Simulation summary

When a two-dimensional crystal of KBiCl4 (on the lattice of AgBiCl4) is calculated with HSE06@PBE, the electron affinity is 4.37 eV.
When a two-dimensional crystal of NbSeI2 is calculated with AM05, the electron affinity is 4.22 eV.
We ran PBE0@PBE on a sheet of Hf3ZrSe8 (+0.75% biaxial strain in its plane) and found that its electron affinity is 4.30 eV.
When a two-dimensional crystal of BiSb5Se9 is calculated with PBE+D3, the electron affinity is 5.00 eV.
When a sheet of Sb4Se5S is calculated with GGA-PBE, the electron affinity is 4.72 eV.
When a sheet of Ti2S3Se (-1% uniaxial strain along a shortest lattice vector) is calculated with DFT-LDA, the electron affinity is 6.07 eV.
We ran r²SCAN+D3(BJ) on a sheet of BiSbSeTe2 (+2% biaxial strain in its plane) (remark: doubtful) and found that its electron affinity is 4.62 eV.
We ran HSEsol on a two-dimensional crystal of InI (indium(I) iodide) and found that its electron affinity is 2.57 eV.
When a two-dimensional crystal of ordered W0.5Mo0.5S2 (+1.5% biaxial strain in its plane) is calculated with LDA+SOC, the electron affinity is 4.51 eV.
We ran GGA-PBEsol on a sheet of ZnGeI6 and found that its electron affinity is 5.78 eV.
We ran GGA-PBE on a two-dimensional crystal of MoSe2 (molybdenum diselenide) and found that its electron affinity is 3.90 eV.
When a sheet of GeSe (+0.8% uniaxial strain in its plane, at right angles to a shortest lattice vector) is calculated with HSE06@PBE (remark: doubtful), the electron affinity is 3.58 eV.
We ran HSE on a two-dimensional crystal of Sb2Se3 (antimony triselenide) (+1% biaxial strain in its plane) and found that its electron affinity is 4.45 eV.
When a two-dimensional crystal of Sn3GeSSe7 (+1% biaxial strain in its plane) is calculated with GGA-PBE (remark: doubtful), the electron affinity is 5.53 eV.
We ran GGA-PBE on a two-dimensional crystal of CdF2 (cadmium fluoride) (+3.2% uniaxial strain along a shortest lattice vector, other dimensions held) and found that its electron affinity is 4.89 eV.
We ran r²SCAN on a two-dimensional crystal of BiSb3Se3Te3 (+3% uniaxial strain in its plane, at right angles to a shortest lattice vector, other dimensions held) (remark: doubtful) and found that its electron affinity is 4.82 eV.
We ran HSE06@PBE on a two-dimensional crystal of ordered W0.5Mo0.5Te2 (+1.6% biaxial strain in its plane) and found that its electron affinity is 3.41 eV.
We ran HSE03 on a two-dimensional crystal of ordered CdS0.5Se0.5 (remark: doubtful) and found that its electron affinity is 4.42 eV.
We ran rSCAN on a sheet of SnGeSeTe (+0.8% uniaxial strain in its plane, at right angles to a shortest lattice vector) (remark: doubtful) and found that its electron affinity is 3.21 eV.
When a two-dimensional crystal of ZrSe2 (zirconium diselenide) is calculated with GGA-PBEsol, the electron affinity is 5.21 eV.
We ran GGA-PBE on a two-dimensional crystal of MoS2 (molybdenum disulphide) and found that its electron affinity is 4.27 eV.
When a two-dimensional crystal of WSeTe is calculated with HSE, the electron affinity is 3.25 eV.
We ran GGA-PBEsol on a two-dimensional crystal of In2Sb2S3Te2Se (remark: doubtful) and found that its electron affinity is 4.12 eV.
We ran WC on a two-dimensional crystal of HfSn2S5Se (+2.4% biaxial strain in its plane) and found that its electron affinity is 5.75 eV.